First-principles data

| Formula | Symmetry | Functional | Result |
|---|---|---|---|
| BiBr<sub>11</sub> | P-1, No. 2 | r²SCAN+rVV10 | Bi 6s orbital occupancy per atom 2.0; occupied Bi 6s band center relative to the valence band maximum -9.77 eV; Bi 6p orbital occupancy per atom 2.0; Br 4p orbital occupancy per atom 5.1; occupied Br 4p band center relative to the valence band maximum -2.04 eV |
| V<sub>2</sub>Ni<sub>6</sub>Pd | C2/m, No. 12 | r2SCAN | V 3d orbital occupancy per atom 3.9; occupied V 3d band center relative to the Fermi level -2.42 eV; Ni 3d orbital occupancy per atom 8.8; occupied Ni 3d band center relative to the Fermi level -2.04 eV; Pd 4d orbital occupancy per atom 9.2; occupied Pd 4d band center relative to the Fermi level -4.07 eV |
| YIrGaAl<sub>4</sub> | P4/mmm, No. 123 | r2SCAN | Y 4d orbital occupancy per atom 2.6; occupied Y 4d band center relative to the Fermi level -2.78 eV; Ir 5d orbital occupancy per atom 8.2; occupied Ir 5d band center relative to the Fermi level -3.95 eV; Ga 4s orbital occupancy per atom 1.0; occupied Ga 4s band center relative to the Fermi level -6.62 eV |
| VTeS | C2/m, No. 12 | r²SCAN+rVV10 | V 3d orbital occupancy per atom 3.8; occupied V 3d band center relative to the Fermi level -2.41 eV; Te 5s orbital occupancy per atom 1.9; occupied Te 5s band center relative to the Fermi level -11.27 eV; Te 5p orbital occupancy per atom 4.2; occupied Te 5p band center relative to the Fermi level -2.88 eV |
| Hf2Ni2Rh4C | I4/mmm | r2SCAN | Hf 5d orbital occupancy per atom 2.8; occupied Hf 5d band center relative to the Fermi level -3.72 eV; Ni 3d orbital occupancy per atom 8.8; occupied Ni 3d band center relative to the Fermi level -2.39 eV; Rh 4d orbital occupancy per atom 8.2; occupied Rh 4d band center relative to the Fermi level -3.49 eV |
| CaLuAgS<sub>3</sub> | C2/m, No. 12 | r2SCAN | Ag 4d orbital occupancy per atom 9.8; occupied Ag 4d band center relative to the valence band maximum -3.84 eV; Lu 5d orbital occupancy per atom 1.9; Lu 4f orbital occupancy per atom 14; occupied Lu 4f band center relative to the valence band maximum -4.91 eV; S 3p orbital occupancy per atom 5.0 |
| Cu<sub>5</sub>Mn<sub>2</sub>O<sub>2</sub>(PO<sub>4</sub>)<sub>4</sub> | C2, No. 5 | r²SCAN+U | Cu 3d orbital occupancy per atom 9.2; occupied Cu 3d band center relative to the valence band maximum -3.90 eV; Mn 3d orbital occupancy per atom 4.9; occupied Mn 3d band center relative to the valence band maximum -3.60 eV; P 3p orbital occupancy per atom 1.0; occupied P 3p band center relative to the valence band maximum -5.95 eV |
| Ti<sub>8</sub>Co<sub>2</sub>PdSb<sub>4</sub> | I-42m, No. 121 | r2SCAN | Ti 3d orbital occupancy per atom 3.0; occupied Ti 3d band center relative to the Fermi level -1.79 eV; Co 3d orbital occupancy per atom 7.8; occupied Co 3d band center relative to the Fermi level -2.33 eV; Pd 4d orbital occupancy per atom 9.4; occupied Pd 4d band center relative to the Fermi level -3.47 eV |
| CsPbVS<sub>4</sub> | P2<sub>1</sub>/m, No. 11 | r²SCAN+rVV10 | Cs 5p orbital occupancy per atom 6.0; occupied Cs 5p band center relative to the valence band maximum -7.31 eV; Pb 6s orbital occupancy per atom 1.9; occupied Pb 6s band center relative to the valence band maximum -6.37 eV; Pb 6p orbital occupancy per atom 1.4; V 3d orbital occupancy per atom 3.7 |
| LaRuIr<sub>2</sub>Al<sub>4</sub> | R-3m, No. 166 | r2SCAN | Ir 5d orbital occupancy per atom 8.2; occupied Ir 5d band center relative to the Fermi level -2.83 eV; Al 3p orbital occupancy per atom 2.1; occupied Al 3p band center relative to the Fermi level -3.60 eV |
| CaCoTa<sub>2</sub>N<sub>4</sub> | Cmcm, No. 63 | r2SCAN | Co 3d orbital occupancy per atom 7.5; occupied Co 3d band center relative to the Fermi level -3.18 eV; Ta 5d orbital occupancy per atom 3.0; occupied Ta 5d band center relative to the Fermi level -4.91 eV; N 2p orbital occupancy per atom 4.3; occupied N 2p band center relative to the Fermi level -5.06 eV |
| Rb<sub>6</sub>SnF<sub>12</sub> | R-3, No. 148 | r2SCAN | Rb 4p orbital occupancy per atom 6.0; occupied Rb 4p band center relative to the Fermi level -8.01 eV; Sn 5s orbital occupancy per atom 0.5; occupied Sn 5s band center relative to the Fermi level -6.82 eV; Sn 5p orbital occupancy per atom 0.7; occupied Sn 5p band center relative to the Fermi level -4.63 eV |